RbKTe (F-43m) was studied in DFT (LDA) (remark: doubtful), where its hole mass (harmonic mean over directions) equals 2.031 m_e.
Within PBE+SOC, zinc-blende BeTe (ε = +1% along [111], all other strain components zero) is found to have an electron effective mass of 0.36 m_e.
antiperovskite Ti3InC (Pm-3m) was studied in DFT-PBEsol, where its lowest optical phonon at the zone centre (negative if imaginary) equals 168.6 cm⁻¹, its electron-phonon coupling constant λ equals 0.257 and its electrons' mean free path at 300 K equals 4.177 nm.
Measurements on ZrO2 (P42/nmc) find a band gap of 5.8 eV (tetragonal). Within GW (G₀W₀@PBE), t-ZrO2 is found to have a calculated band gap of 5.54 eV.